Calculated properties

1. NdGdV2O6 (P4/mmm): MACE-MPA-0 (machine-learned potential) (remark: without LO-TO splitting) top zone-centre optical mode 654 cm⁻¹
2. SnSSe, sheet: DFT-r2SCAN (remark: without LO-TO splitting) top zone-centre optical mode 327 cm⁻¹
3. Pt3Cu5 (P2/m): EAM (force field) (remark: without LO-TO splitting) top zone-centre optical mode 259 cm⁻¹
4. LiAg (Pm-3m), lattice parameters set to ScAg values: DFT-PBEsol (remark: without LO-TO splitting) top zone-centre optical mode 227 cm⁻¹